DFT results

Cu2 In1 Zr2 (#136), (211) facet
functional: DFT-r2SCAN
workfunction: 3.9 eV

Fe4 Ni3 (#2), (02-1) facet
functional: r²SCAN+rVV10
workfunction: 5.0 eV